DFT results

anatase-structured TiO₂, (001) film strained 50% of the way to the lattice of SrVO3, space group I41/amd, the ideal anatase cell's axes a ≤ b, single domain at 0 K and fixed strain by DFT (PBEsol) (remark: the same calculation in r2SCAN+rVV10 missed its lab check) => out-of-plane differential permittivity averaged over fields from −1 to +1 MV/cm 29.4, change in out-of-plane polarization from 0 to 1 MV/cm 2.52 μC cm⁻², energy stored per unit volume at a through-thickness field of 1 MV/cm 1.26 J/cm³
Sr-substituted rocksalt MgO (1 Sr_Mg per 16-f.u. cell), stress-free, space group Im-3m, pseudocubic axes a ≤ b ≤ c, single domain at 0 K and fixed strain by r2SCAN+rVV10 with PBEsol's Born charges and ε∞ (remark: not checked against measurements; r2SCAN+rVV10 misses the rise in permittivity seen in real (Be,Mg)O films) => c-axis relative permittivity between −1 and +1 MV/cm 12.2, ΔPc at 1 MV/cm 0.99 μC cm⁻², energy stored per unit volume in a 1 MV/cm field parallel to c 0.50 J/cm³